SnRuSe(100) surface in P21/c, t_film = 11.8 Å by r2SCAN meta-GGA (remark: doubtful: the gap is so narrow that the bands may be crossed or inverted) => calculated smallest direct gap 0.179 eV
Y4N2SSe2 in C2/m by GGA-PBEsol => V/N 22 Å3/atom
Al5P3As2, (010) film, about 8 Å thick ({110} on the underlying cubic axes), with N for the outermost As by GGA-PBEsol => mean nearest-neighbor separation 2.190 Å, vertical distance between the top and bottom atoms 6.151 Å, distance from a substituted site to the nearest host atom in the film 1.858 Å
Co6WNb in Pmm2 by HSE06 hybrid DFT => calculated electronic band gap 0.0 eV
ordered In0.4Ga0.2Al0.4N in I-4m2, neutral aluminum on the indium site (AlIn), 50-atom cell, μ_i = μ_i(pure element) by PET-MAD-S 1.6 (machine-learned potential) => formation energy -3.1 eV
NiRu3(11-20) surface in P-6m2, t_film = 4.0 Å by GGA-PBEsol => density of states N(E) averaged over approximately E_F ± 0.2 eV 1.590 states/eV per atom
ordered Ta0.5Nb0.5VO3 in R3, zirconium substitutional on tantalum (Zr_Ta), 1 out of 4 by PBEsol+DMFT => largest persistent d-electron local moment in the paramagnet 2.354 Bohr magnetons, max. instantaneous d moment 2.602 Bohr magnetons
RhV6Si in Pm-3, tin substitutional on silicon (Sn_Si), 1 out of 4 by r²SCAN+SOC => substitutional energy 1.7 eV
Th2S2SeH2, sheet by HISS => VBM depth below vacuum 8.3 eV
ordered In0.25Ga0.75P0.5As0.5 in Amm2, sulfur substitutional on arsenic (SAs), 1 out of 8 by HSE06 hybrid DFT (remark: doubtful: it includes the strain energy of another functional's geometry) => substitutional energy 0.7 eV
KCuTe in P63/mmc, (11-20) surface, 11.0 Å film by GGA-PBEsol => VBM depth below vacuum 3.9 eV
NiPd2Te6 in P-31m by BEEF-vdW => density of states N(E) averaged over approximately E_F ± 0.4 eV 0.533 states/eV per atom
MoReS4 in Pm, Br substituting for S (site 6 of 8), 1 in 16 by r²SCAN+D3(BJ) => length of lattice vector a 6.471 Å, unit-cell parameter b 3.110 Å, c-axis length 11.31 Å, average bond length at the dopant site (3 nearest neighbors) 2.617 Å, volume change per atom 1.466 %
Au2NiLa2(010) surface in C2/m, t_film = 8.0 Å by WC => vacuum work function 2.8 eV
Al3Cu4Ir3 in P2/m by r2SCAN meta-GGA => formation energy -0.3 eV atom⁻¹
Sc3AsS2 in P-3m1, antimony substitutional on arsenic (SbAs), 1 out of 4 by r2SCAN meta-GGA => substitutional energy 1.6 eV
TaHfN2 in P-3m1 by HSE06 hybrid DFT => density of states N(E) averaged over approximately E_F ± 0.4 eV 0.336 states/eV per atom
PtSbSe(010) surface in Pmn21, t_film = 20.7 Å by HSE06 hybrid DFT (remark: doubtful: it includes the strain energy of another functional's geometry) => surface energy 1.3 J m⁻²
MoNb3Ta2 in Amm2 by PET-OMAD-S (machine-learned potential) => V/N 17 Å3/atom
RhAsP in P21 by TASK => CBM effective mass 1.64 m₀
FeCoSn4 in I422, neutral Sn-on-Fe antisite, 24-atom cell, from the pure elements by vdW-DF-cx (remark: doubtful: it includes the strain energy of another functional's geometry) => formation energy 1.5 eV
Al4PtIr3 in P4/mmm, neutral hydrogen in an interstitial position (H_i), supercell size: 32 atoms by optB88-vdW => density of states N(E) averaged over approximately E_F ± 0.4 eV 0.212 states/eV per atom
Sn3Ge3Si in Cm, N substituting for Ge (site 3 of 6), 8.33% N by HSE12+SOC => density of states N(E) averaged over approximately E_F ± 0.4 eV 0.136 states/eV per atom
cubic perovskite NbBaO3 in Pm-3m, germanium substitutional on niobium (GeNb), dopant: Ge, 12.5% by PBEsol+DMFT => largest persistent d-electron local moment in the paramagnet 0.254 Bohr magnetons, max. instantaneous d moment 1.502 Bohr magnetons